DFT results

At the r²SCAN+rVV10 level, the band of the skeletal bend at CH bonded to two C and Hf (the 2nd highest in wavenumber of 3 such; 2 modes per cell) at the reacting site after the step O-H* + Hf(MeCp)2Me(OMe) → O-Hf(MeCp)2Me* + MeOH on low-cristobalite SiO2(101) (single-silanol coverage: 4.9 nm⁻²) (1.6 nm² surface cell) (remark: such values missed their lab check in r2SCAN+rVV10; the product may have lower forms) shows a harmonic band position averaged over modes with intensities as weights of 625 cm-1 and a harmonic freq. (deuterated, H → D) of 551 cm-1.